Calculated properties

PBE predicts that Pd4Ni3 (R-3m) (spin-paired calculation) (remark: doubtful) has a DOS near EF (about ±0.4 eV) of 1.879 states/eV per atom.

PBE predicts that Fe7Pt8Ni (Cmmm) (at p = 16 GPa) has a DOS near EF (about ±0.4 eV) of 0.767 states/eV per atom, a spin polarization near EF of -28.81 % and a maximum site-projected spin moment of 2.980 μB.

rev-vdW-DF2 gives SnGeSe4 (P-3m1) a DOS near EF (about ±0.4 eV) of 0.302 states/eV per atom.

r2SCAN+D3(BJ) predicts that TaTi2ReS8 (P2/m) has a DOS near EF (about ±0.4 eV) of 0.462 states/eV per atom.

r2SCAN predicts that Hf3ZrTi2N6 (P-1) ((001) in-plane biaxial strain of -0.8%) has a DOS near EF (about ±0.4 eV) of 0.356 states/eV per atom, a strain-induced change in total energy of 2.232 meV atom⁻¹ and a mean in-plane stress σ∥ (positive = tensile) of -4.105 GPa.

PBE predicts that V4Ni4SnSi3 (P-43m) (-2.4% uniaxial deformation along [111], cell otherwise fixed) (remark: doubtful) has a DOS near EF (about ±0.4 eV) of 0.918 states/eV per atom and a spin polarization near EF of 71.41 %.

PBE predicts that LiPrTl2 (R-3m) ((10-10) in-plane biaxial strain of -2.4%) has a DOS near EF (about ±0.4 eV) of 1.621 states/eV per atom, a maximum site-projected spin moment of 2.138 μB, a strain-induced change in total energy of 26.82 meV atom⁻¹ and a mean in-plane stress σ∥ (positive = tensile) of -1.290 GPa.

LDA predicts that TaSSe (C2) has a DOS near EF (about ±0.4 eV) of 0.455 states/eV per atom.

rev-vdW-DF2 predicts that TaMoSn2S8 (Pmm2) (+1% biaxial strain in the (010) plane) (remark: doubtful: it relaxed to a cell whose proportions differ from the given one's by over 8%) has a DOS near EF (about ±0.4 eV) of 0.457 states/eV per atom, a strain-induced change in total energy of 0.997 meV atom⁻¹ and a mean in-plane stress σ∥ (positive = tensile) of 0.849 GPa.

PBE predicts that RuNiSi4 (C2/m) has a DOS near EF (about ±0.4 eV) of 0.275 states/eV per atom.

r2SCAN predicts that HfNbTi2O8 (Cm) ((100) plane strained biaxially by +1.6%, remaining dimensions unchanged) (remark: doubtful) has a DOS near EF (about ±0.4 eV) of 0.287 states/eV per atom.

PBE predicts that HfV2H4 (I41/a) ((100) in-plane biaxial strain of -2%) has a DOS near EF (about ±0.4 eV) of 0.476 states/eV per atom, a strain-induced change in total energy of 5.368 meV atom⁻¹ and a mean in-plane stress σ∥ (positive = tensile) of -5.160 GPa.

PBE predicts that HfMo2N3 (C2/m) (+1.6% uniaxial strain along [010]) has a DOS near EF (about ±0.4 eV) of 0.369 states/eV per atom, a strain-induced change in total energy of 3.002 meV atom⁻¹ and a σ_uniaxial (tensile > 0) of 6.097 GPa.

PBE+D3(BJ) gives HfVSSe3 (P3m1) a DOS near EF (about ±0.4 eV) of 0.435 states/eV per atom, a spin polarization near EF of 57.20 % and a maximum site-projected spin moment of 1.152 μB.

PBE+U predicts that CdNi2O4 (Fd-3m) (spin-paired calculation) (remark: doubtful) has a DOS near EF (about ±0.4 eV) of 0.771 states/eV per atom.

r2SCAN gives Sn2GeSiS8 (Pmmm) a DOS near EF (about ±0.4 eV) of 0.100 states/eV per atom.

revPBE predicts that PdNi3GeSi (Pmma) (at p = 3 GPa) has a DOS near EF (about ±0.4 eV) of 0.576 states/eV per atom.

TPSS predicts that Ta2Sn2S6TeSe (P3m1) has a DOS near EF (about ±0.4 eV) of 0.359 states/eV per atom.

rSCAN predicts that SbB2N3 (P3m1) has a DOS near EF (about ±0.4 eV) of 0.089 states/eV per atom.

PBE predicts that Ba2LaNi3O7 (Pmmm) has a DOS near EF (about ±0.4 eV) of 0.636 states/eV per atom, a spin polarization near EF of -41.10 % and a maximum site-projected spin moment of 0.628 μB.

LDA predicts that TiVSi4 (P2/c) has a DOS near EF (about ±0.4 eV) of 0.374 states/eV per atom.

r2SCAN gives TiIr2NbO8 (Cmmm) (at p = 4 GPa) a DOS near EF (about ±0.4 eV) of 0.283 states/eV per atom.

PBEsol predicts that Ti2TaNbSi8 (Cm) ([001] axis strained uniaxially by -1%) has a DOS near EF (about ±0.4 eV) of 0.397 states/eV per atom, a strain-induced change in total energy of 0.789 meV atom⁻¹ and a σ_uniaxial (tensile > 0) of -1.740 GPa.

LDA gives HfZrTi2Si8 (Cm) (at 4 GPa) a DOS near EF (about ±0.4 eV) of 0.270 states/eV per atom.

AM05 predicts that HfMoV2O8 (P2) has a DOS near EF (about ±0.4 eV) of 0.597 states/eV per atom, a spin polarization near EF of 76.21 % and a maximum site-projected spin moment of 1.046 μB.

LDA gives Mo7CrN8 (Pmm2) ((001) plane strained biaxially by +2.4%, remaining dimensions unchanged) a DOS near EF (about ±0.4 eV) of 0.506 states/eV per atom.

r2SCAN predicts that CoNi4Si10 (I4/m) has a DOS near EF (about ±0.4 eV) of 0.195 states/eV per atom.

PBEsol predicts that CoCu3Al8 (C2) ((001) in-plane biaxial strain of +1.5%) has a DOS near EF (about ±0.4 eV) of 0.398 states/eV per atom, a strain-induced change in total energy of 2.661 meV atom⁻¹ and a mean in-plane stress σ∥ (positive = tensile) of 1.937 GPa.

GFN1-xTB (tight binding) gives Chevrel-phase NaMo6Se8 ((0001) in-plane biaxial strain of -1.2%) a DOS near EF (about ±0.4 eV) of 0.854 states/eV per atom, a strain-induced change in total energy of 1.256 meV atom⁻¹ and a mean in-plane stress σ∥ (positive = tensile) of -1.232 GPa.

TPSS predicts that ordered Hf0.5Ti0.5N (Cm) has a DOS near EF (about ±0.4 eV) of 0.387 states/eV per atom.

PBEsol predicts that Co4Ni4Si3Ge (Pm) ([010] axis strained uniaxially by -1%) has a DOS near EF (about ±0.4 eV) of 0.776 states/eV per atom.

r2SCAN+SOC gives Re2W3S5Se5 (Cm) a DOS near EF (about ±0.4 eV) of 0.183 states/eV per atom.